Calculated properties

crystal	symmetry	system	functional	remark	result
2H-BaNiO3	P63/mmc	+2% biaxial strain in the (0001) plane	DFT-PBEsol	doubtful	one-third of the trace of the high-frequency dielectric tensor 6.146; polarization-averaged long-wavelength refractive index 2.479
Ga₂SiSe	I4̄2d	(100) in-plane biaxial strain of +1%, no out-of-plane cell relaxation	DFT-PBEsol	doubtful	one-third of the trace of the high-frequency dielectric tensor 13.46; polarization-averaged long-wavelength refractive index 3.669
K₂ScSbTeS₃	Pm	-	DFT-r2SCAN	-	one-third of the trace of the high-frequency dielectric tensor 7.070; polarization-averaged long-wavelength refractive index 2.659
Na₂PdO₃	C2/m	-	SOGGA11	-	one-third of the trace of the high-frequency dielectric tensor 5.380; polarization-averaged long-wavelength refractive index 2.319
CsNa₂TaS₄	I4̄2m	-	DFT-PBEsol	-	one-third of the trace of the high-frequency dielectric tensor 3.907; polarization-averaged long-wavelength refractive index 1.977; birefringence (n_e − n_o) 0.037
K2LaTlI6	R3	on the lattice of K2YTlI6	r2SCAN+D3(BJ)-ATM	-	one-third of the trace of the high-frequency dielectric tensor 3.536; polarization-averaged long-wavelength refractive index 1.881; birefringence (n_e − n_o) 0.002
Ra₃SrCa₂Se₃Te₃	Cm	-	DFT-PBEsol	-	one-third of the trace of the high-frequency dielectric tensor 6.115; polarization-averaged long-wavelength refractive index 2.473
BaSrMgMoO₆	F4̄3m	-	DFT-r2SCAN	-	one-third of the trace of the high-frequency dielectric tensor 4.473; polarization-averaged long-wavelength refractive index 2.115; birefringence (n_e − n_o) 0.000
Ba₄PBr₅	Immm	-	DFT-r2SCAN	-	one-third of the trace of the high-frequency dielectric tensor 3.664; polarization-averaged long-wavelength refractive index 1.914
NaAg3ZrSe4	P-43m	+2% biaxial strain in the (111) plane, other dimensions held	r2SCAN+D3(BJ)-ATM	-	one-third of the trace of the high-frequency dielectric tensor 5.071; polarization-averaged long-wavelength refractive index 2.252
ordered In₀.₅Al₀.₂₅Ga₀.₂₅S	Cm	-	DFT-PBEsol	-	one-third of the trace of the high-frequency dielectric tensor 9.539; polarization-averaged long-wavelength refractive index 3.088
lithium aluminum selenide	I4̄2d	-	SOGGA	-	one-third of the trace of the high-frequency dielectric tensor 5.124; polarization-averaged long-wavelength refractive index 2.264; birefringence (n_e − n_o) 0.057
CsNaOsO₄	I4̄	-	DFT-PBEsol	doubtful	one-third of the trace of the high-frequency dielectric tensor 2.628; polarization-averaged long-wavelength refractive index 1.621
ZnCd2S3	Cmc21	-	SG4	-	one-third of the trace of the high-frequency dielectric tensor 6.126; polarization-averaged long-wavelength refractive index 2.475
Ga2Si2S3O3	P1	-	HLE16	-	one-third of the trace of the high-frequency dielectric tensor 4.574; polarization-averaged long-wavelength refractive index 2.139
Zn2SnSe4	I-4	-	DFT-r2SCAN	doubtful	one-third of the trace of the high-frequency dielectric tensor 7.131; polarization-averaged long-wavelength refractive index 2.670
K2TiH6	P-62m	-	HLE16	-	one-third of the trace of the high-frequency dielectric tensor 3.939; polarization-averaged long-wavelength refractive index 1.985; birefringence (n_e − n_o) 0.486
K4ICl7	P1	-	DFT-r2SCAN	-	one-third of the trace of the high-frequency dielectric tensor 3.175; polarization-averaged long-wavelength refractive index 1.782
Y2Si3N6	C2/m	-	SG4	-	one-third of the trace of the high-frequency dielectric tensor 5.779; polarization-averaged long-wavelength refractive index 2.404
Na₂SiN₂	C2/m	-	DFT-r2SCAN	doubtful	one-third of the trace of the high-frequency dielectric tensor 4.137; polarization-averaged long-wavelength refractive index 2.034
Sr2OsH6	Fm-3m	-	DFT-r2SCAN	-	one-third of the trace of the high-frequency dielectric tensor 3.982; polarization-averaged long-wavelength refractive index 1.996; birefringence (n_e − n_o) 0.000
ZnAlBS₄	I4̄	-	r2SCAN+D4	-	one-third of the trace of the high-frequency dielectric tensor 5.151; polarization-averaged long-wavelength refractive index 2.269; birefringence (n_e − n_o) 0.007
Ge₂BiInSe₅	Cm	-	DFT-PBEsol	doubtful	one-third of the trace of the high-frequency dielectric tensor 27.89; polarization-averaged long-wavelength refractive index 5.281
ordered Sr₀.₇₅Ca₀.₂₅O	P4̄3m	-	DFT-r2SCAN	-	one-third of the trace of the high-frequency dielectric tensor 3.147; polarization-averaged long-wavelength refractive index 1.774; birefringence (n_e − n_o) 0.000